Computed values

| Compound | Symmetry | Case | Method | Remark | Result |
|---|---|---|---|---|---|
| α-aluminum(III) oxide | R-3c | Co replacing Al, spin magnetic moments of 0 and 1 μB in charge states 0 and -1, respectively, metastable in charge state -1 | DD-r2SCAN | a lower electronic state was found; such values missed their lab check | E_em^vert (e⁻ capture, initial q = 0) 4.06 eV; vertical excitation energy from the defect level to the CBM, initial charge state -1 7.45 eV; photon energy of vertical emission on hole capture at charge -1, if radiative 2.70 eV; vertical excitation energy from the VBM to the defect level, initial charge state 0 6.09 eV |
| hafnium zirconate | Pc | C replacing O, at an O site coordinated by 2 Hf and 2 Zr (mean distance 2.19 Å), magnetic moment 1 μB in charge state -1 and 0 μB in charge state -2 | r²SCAN | one charge is never the lowest (negative U); such energies were too low in their lab check | E_em^vert (e⁻ capture, initial q = -1) 1.28 eV; vertical excitation energy from the defect level to the CBM, initial charge state -2 3.19 eV |
| 3C-SiC | F-43m | B on Si's site, net spin 1 μB at charge 0 and 0 μB at charge -1 | HISS | such values missed their lab check | E_em^vert (e⁻ capture, initial q = 0) 0.60 eV; vertical excitation energy from the VBM to the defect level, initial charge state 0 2.15 eV |
| hafnon (hafnium(IV) silicate) | - | vanadium replacing Hf, spin state with total moment 2 μB for defect charge -1 and 3 μB for defect charge -2 | HSE06 | such energies were too low in their lab check | E_em^vert (e⁻ capture, initial q = -1) 0.75 eV; vertical excitation energy from the defect level to the CBM, initial charge state -2 3.25 eV; photon energy of vertical emission on hole capture at charge -2, if radiative 3.99 eV; vertical excitation energy from the VBM to the defect level, initial charge state -1 6.49 eV |
| aluminium nitride | - | Ir replacing Al, spin state with total moment 3 μB for defect charge -1 and 2 μB for defect charge -2 | r²SCAN | such energies were too low in their lab check | E_em^vert (e⁻ capture, initial q = -1) 0.21 eV; vertical excitation energy from the defect level to the CBM, initial charge state -2 2.21 eV; photon energy of vertical emission on hole capture at charge -2, if radiative 2.70 eV; vertical excitation energy from the VBM to the defect level, initial charge state -1 4.70 eV |
| gallium monophosphide | - | Cu replacing Ga, spin state with total moment 1 μB for defect charge -1 and 0 μB for defect charge -2 | HISS | such values missed their lab check | E_em^vert (e⁻ capture, initial q = -1) 1.45 eV; vertical excitation energy from the defect level to the CBM, initial charge state -2 1.76 eV; photon energy of vertical emission on hole capture at charge -2, if radiative 0.79 eV; vertical excitation energy from the VBM to the defect level, initial charge state -1 1.09 eV |
| baddeleyite (zirconium(IV) oxide) | - | Cl replacing O, O site, CN = 3 (Zr), d_avg = 2.09 Å, M = 1 μB (q = 0), 0 μB (q = -1) | HISS | a lower electronic state was found; the host also self-traps holes; such values missed their lab check | photon energy of vertical emission on hole capture at charge -1, if radiative 5.26 eV |
| monoclinic HfO2 | P21/c | Al on Hf's site next to a vacancy of O, on the O site with 3 Hf neighbours at a mean 2.08 Å, net spin 0 μB at charge +1 and 1 μB at charge 0 | HSE06 | such energies were too low in their lab check | E_em^vert (e⁻ capture, initial q = +1) 0.29 eV; vertical excitation energy from the defect level to the CBM, initial charge state 0 2.62 eV |
| gallium mononitride | - | complex formed by the Ga vacancy and Mg replacing Ga, spin state with total moment 2 μB for defect charge +2 and 1 μB for defect charge +1 | DD-r2SCAN | the same atoms are lower as another defect; such values missed their lab check | E_em^vert (e⁻ capture, initial q = +2) 2.22 eV; vertical excitation energy from the defect level to the CBM, initial charge state +1 3.61 eV; photon energy of vertical emission on hole capture at charge +1, if radiative 0.08 eV; vertical excitation energy from the VBM to the defect level, initial charge state +2 1.47 eV |
| cubic zinc monosulfide | - | vanadium replacing Zn, spin state with total moment 2 μB for defect charge +1 and 3 μB for defect charge 0 | HSE06 | such energies were too low in their lab check | E_em^vert (e⁻ capture, initial q = +1) 1.11 eV; vertical excitation energy from the defect level to the CBM, initial charge state 0 2.08 eV; photon energy of vertical emission on hole capture at charge 0, if radiative 1.30 eV; vertical excitation energy from the VBM to the defect level, initial charge state +1 2.27 eV |
| bixbyite diindium trioxide | - | Ca replacing In, In site, CN = 6 (O), d_avg = 2.18 Å, M = 2 μB (q = +1), 1 μB (q = 0) | HISS | the same atoms are lower as another defect; such values missed their lab check | E_em^vert (e⁻ capture, initial q = +1) 1.27 eV |
| tetragonal zirconium(IV) silicate | I41/amd | Zr vacancy, spin state with total moment 1 μB for defect charge -3 and 0 μB for defect charge -4 | r²SCAN | one charge is never the lowest (negative U); such energies were too low in their lab check | E_em^vert (e⁻ capture, initial q = -3) 3.20 eV; vertical excitation energy from the defect level to the CBM, initial charge state -4 4.56 eV; photon energy of vertical emission on hole capture at charge -4, if radiative 0.68 eV; vertical excitation energy from the VBM to the defect level, initial charge state -3 2.03 eV |
| elemental silicon | - | complex formed by a native Si interstitial and a substitutional Zn impurity, spin state with total moment 1 μB for defect charge +1 and 0 μB for defect charge 0 | HISS | it has rearranged away from the named sites; such values missed their lab check | E_em^vert (e⁻ capture, initial q = +1) 0.44 eV; vertical excitation energy from the defect level to the CBM, initial charge state 0 0.46 eV; photon energy of vertical emission on hole capture at charge 0, if radiative 0.96 eV; vertical excitation energy from the VBM to the defect level, initial charge state +1 0.98 eV |
| beta-gallium sesquioxide | C2/m | complex formed by the Ga vacancy and Zr replacing Ga, on a 4-coordinated Ga (⟨Ga–O⟩ = 1.84 Å) and a 6-coordinated Ga (⟨Ga–O⟩ = 2.00 Å), M = 1 μB (q = -1) and 0 μB (q = -2), metastable structure at q = -1, -2 | r²SCAN | one charge is never the lowest (negative U); such energies were too low in their lab check | E_em^vert (e⁻ capture, initial q = -1) 0.63 eV; vertical excitation energy from the defect level to the CBM, initial charge state -2 2.60 eV |
| rutile titanium(IV) oxide | P42/mnm | Tc replacing Ti, spin state with total moment 1 μB for defect charge +2 and 2 μB for defect charge +1 | r²SCAN | depends on the cell's size; such energies were too low in their lab check | E_em^vert (e⁻ capture, initial q = +2) 0.56 eV; vertical excitation energy from the defect level to the CBM, initial charge state +1 2.01 eV |
| indium monophosphide | - | Rh replacing In, spin state with total moment 0 μB for defect charge +2 and 1 μB for defect charge +1 | r²SCAN | such energies were too low in their lab check | E_em^vert (e⁻ capture, initial q = +2) 0.81 eV; vertical excitation energy from the VBM to the defect level, initial charge state +2 0.22 eV |
| CuAu-I ordered InGaAs2 | - | Ru replacing Ga, spin state with total moment 0 μB for defect charge +1 and 1 μB for defect charge 0 | HISS | such values missed their lab check | E_em^vert (e⁻ capture, initial q = +1) 0.28 eV; vertical excitation energy from the defect level to the CBM, initial charge state 0 0.75 eV; photon energy of vertical emission on hole capture at charge 0, if radiative 0.19 eV; vertical excitation energy from the VBM to the defect level, initial charge state +1 0.66 eV |
| alpha-quartz SiO2 | P3221 | F on O's site next to Hf on Si's site, net spin 1 μB at charge 0 and 0 μB at charge -1, in a metastable form at charge -1 | HISS | it has rearranged away from the named sites; one charge is never the lowest (negative U); such values missed their lab check | E_em^vert (e⁻ capture, initial q = 0) 1.48 eV; vertical excitation energy from the defect level to the CBM, initial charge state -1 5.57 eV; photon energy of vertical emission on hole capture at charge -1, if radiative 3.40 eV; vertical excitation energy from the VBM to the defect level, initial charge state 0 7.50 eV |
| zinc telluride | - | Ge replacing Zn, spin state with total moment 1 μB for defect charge +1 and 0 μB for defect charge 0 | DD-r2SCAN | such values missed their lab check | E_em^vert (e⁻ capture, initial q = +1) 1.29 eV; vertical excitation energy from the defect level to the CBM, initial charge state 0 1.81 eV; photon energy of vertical emission on hole capture at charge 0, if radiative 0.69 eV; vertical excitation energy from the VBM to the defect level, initial charge state +1 1.20 eV |
| cubic yttrium sesquioxide | Ia-3 | Sn replacing Y, Y site, CN = 6 (O), d_avg = 2.28 Å, M = 0 μB (q = -1), 1 μB (q = -2) | HSE06 | one charge is never the lowest (negative U); the host also self-traps holes; such energies were too low in their lab check | photon energy of vertical emission on hole capture at charge -2, if radiative 3.96 eV |
| c-boron nitride | - | Cu replacing B, spin state with total moment 3 μB for defect charge +1 and 2 μB for defect charge 0 | HISS | such values missed their lab check | E_em^vert (e⁻ capture, initial q = +1) 5.32 eV; vertical excitation energy from the defect level to the CBM, initial charge state 0 6.13 eV; photon energy of vertical emission on hole capture at charge 0, if radiative 0.52 eV; vertical excitation energy from the VBM to the defect level, initial charge state +1 1.33 eV |
| β-trisilicon tetranitride | - | complex formed by the N vacancy and C replacing Si, N site, CN = 3 (Si), d_avg = 1.73 Å, M = 1 μB (q = +2), 0 μB (q = +1) | HSE06 | one charge is never the lowest (negative U); such energies were too low in their lab check | E_em^vert (e⁻ capture, initial q = +2) 3.68 eV; vertical excitation energy from the VBM to the defect level, initial charge state +2 2.08 eV |
| germanium | - | complex formed by a substitutional In impurity and a substitutional Al impurity, spin state with total moment 0 μB for defect charge 0 and 1 μB for defect charge -1 | HSE06 | the pair isn't bound at some charges; such energies were too low in their lab check | E_em^vert (e⁻ capture, initial q = 0) 0.51 eV; vertical excitation energy from the defect level to the CBM, initial charge state -1 0.75 eV; vertical excitation energy from the VBM to the defect level, initial charge state 0 0.28 eV |
| zinc-blende SiGe | - | complex formed by the Si vacancy and Sb replacing Si, ordered-alloy cell, N↑ − N↓ equivalent to 1 μB with defect charge 0 and 2 μB with defect charge -1 | HISS | the same atoms are lower as another defect; the spin is unsure; such values missed their lab check | E_em^vert (e⁻ capture, initial q = 0) 0.53 eV; vertical excitation energy from the defect level to the CBM, initial charge state -1 0.84 eV; photon energy of vertical emission on hole capture at charge -1, if radiative 0.51 eV; vertical excitation energy from the VBM to the defect level, initial charge state 0 0.82 eV |